First-principles data

An isolated Si solute atom in Ti$_6$C$_2$O (P4$_2$/mnm, #136) was studied in r²SCAN (remark: it replaces C), where its ΔH$_{soln}$ (at solute saturation) equals 2.97 eV and its relaxation volume ΔV$_{rel}$ equals 15.2 Å³ per solute atom.
The (1 1 0) face of α-CaAlF$_5$ (F termination above F and F, from the bulk band edges) was studied in HSE, where its ionization potential equals 13.9 eV.